{"formula": "AlN", "sg": "P6_3mc", "case": "ordered alloy with Be on 1 of 8 Al sites, wurtzite, charge-neutral Al7BeN8 supercell, space group P3m1, uniaxial tension along [0001], other stress components relaxed", "xc": "r²SCAN", "remark": "the cell distorts with no load, and only one orientation of that was followed", "transverse strain (perpendicular to the load and to [2-1-10], at 15% tensile strain) [%]": -1.4, "transverse strain (perpendicular to the load and to [2-1-10], at 16.5% tensile strain) [%]": -1.4, "transverse strain (perpendicular to the load and to [2-1-10], at 17.5% tensile strain) [%]": -1.4, "transverse strain (perpendicular to the load and to [2-1-10], at 18.8% tensile strain) [%]": -1.3, "transverse strain (perpendicular to the load and to [2-1-10], at 20% tensile strain) [%]": -1.2}
{"formula": "BeO", "sg": "P63mc", "case": "wurtzite structure, in tension along [0001], other stresses relaxed", "xc": "r²SCAN", "transverse strain (perpendicular to the load and to [2-1-10], at 11.2% tensile strain) [%]": -0.9, "transverse strain (perpendicular to the load and to [2-1-10], at 12.5% tensile strain) [%]": -0.9}